Simulation summary

| compound | symmetry | case | method | remark | result |
|---|---|---|---|---|---|
| WSi2 | I4/mmm, #139 | Ni dopant on a W site, element-rich limits at μ_i = μ_i(pure element) or where a vacancy formation energy reaches zero, other compounds neglected | PBEsol on r2SCAN geometries | not checked against measurements; may not be converged with the cell's size | Ni impurity formation energy in the W-rich limit, referenced to bulk Ni 1.74 eV; Ni impurity formation energy in the Si-rich limit, referenced to bulk Ni 0.40 eV |
| a-SiCN:H with 39 at.% H (modeled as Si36N22C28H54) | - | one CO2 molecule, most favorable site in one cell, center to nearest glass atom 2.13 Å before insertion, shortest contact after insertion 2.25 Å for C–H | r2SCAN on r2SCAN+rVV10 geometries | not checked against measurements; the glass is a bond-switching model; for the intact gas, which may also react with the glass | binding energy of the dissolved species in the host (free gas as zero, negative if bound) -0.06 eV |
| added Cu atom in hydrogenated amorphous silicon carbide with 42% H (SiC:H) | - | net charge 0, mean of per-cell minimum-energy sites | DD-PBE0 on r2SCAN geometries | not checked against measurements; the glass is a bond-switching model | solution energy referenced to the isolated Cu atom -1.18 eV |
| cobalt interstitial in amorphous HfO2 | - | q = +3 e, Fermi level in mid-gap, arithmetic mean over the global-minimum sites of the cells | r2SCAN+rVV10 on r2SCAN geometries | not checked against measurements; a learned potential made the glass | solution energy relative to bulk Co 1.90 eV; solution energy referenced to the isolated Co atom -2.99 eV |
| one Ru atom inserted into an a-C:H network containing 36% hydrogen | - | q = +2 e, Fermi level in mid-gap, arithmetic mean over the global-minimum sites of the cells | DD-PBE0 on r2SCAN geometries | not checked against measurements; the glass is a bond-switching model | solution energy referenced to the isolated Ru atom 0.22 eV |
| single In atom inserted into the a-Si:H network at 10 at.% H | - | q = +1 e, Fermi level in mid-gap, arithmetic mean over the global-minimum sites of the cells | PBEsol on r2SCAN geometries | not checked against measurements; a learned potential made the glass; this method may prefer other sites | solution energy relative to bulk In -0.23 eV; solution energy referenced to the isolated In atom -2.95 eV |
| CuAl2 | I4/mcm, #140 | Pt dopant on an Al site | RPBE on r2SCAN geometries | not checked against measurements | heat of solution of platinum (references: bulk Pt and bulk Al) -0.73 eV |
| Ti2CN | I4_1/amd, #141 | Al dopant on a C site, chemically ordered alloy | RPBE on r2SCAN geometries | not checked against measurements | E_sol(Al), μ_Al = E_bulk(Al), μ_C = E(diamond) 5.99 eV |
| CoSi2 | Fm-3m, #225 | Cu dopant on a Co site, element-rich limits at μ_i = μ_i(pure element) or where a vacancy formation energy reaches zero, other compounds neglected | PBEsol on r2SCAN geometries | not checked against measurements | Cu impurity formation energy in the Co-rich limit, referenced to bulk Cu 1.34 eV; Cu impurity formation energy in the Si-rich limit, referenced to bulk Cu -0.40 eV |
| NiAl | Pm-3m, #221 | Ga dopant on a Ni site, element-rich limits at μ_i = μ_i(pure element) or where a vacancy formation energy reaches zero, other compounds neglected | PBEsol on r2SCAN geometries | not checked against measurements | Ga impurity formation energy in the Ni-rich limit, referenced to bulk Ga 1.76 eV; Ga impurity formation energy in the Al-rich limit, referenced to bulk Ga 0.64 eV |
| Ta2C | P-3m1, #164 | Si dopant on a C site | r2SCAN meta-GGA | not checked against measurements | E_sol(Si), μ_Si = E_bulk(Si), μ_C = E(diamond) 4.22 eV |
| TaN | P-6m2 | interstitial C, most stable site, C takes a site of N and pushes that atom out, C next to 1 N, host N displaced off the lattice sites, C taken from CH4 with release of H2 | r2SCAN meta-GGA | not checked against measurements | solution energy E_sol excluding zero-point energy 7.28 eV; E_sol (with ZPE) 6.77 eV |